Compound; Case; Theory; Remark; Transition-state destabilization relative to the clean surface, both energies referenced to the gas (positive = less stable) [eV]
the reaction H2* → 2 H* on Mo(321) precovered with 7.2 C per nm²; 1.11 nm² cell; RPBE//rev-vdW-DF2; "the surface itself rearranges; the clean surface's value is doubtful"; 0.06
the reaction Ru(C6H6)(chd)* → Ru(C6H6)* + chd* on Ru(0001) precovered with 1.3 chd per nm²; 1.59 nm² cell, chd: 1,3-cyclohexadiene; rev-vdW-DF2; "this method missed its lab check on clean surfaces' barriers; the search may have missed a lower arrangement of the layer; the clean surface's value is doubtful; only an estimate, as no saddle converged; it binds differently on the clean surface"; 2.52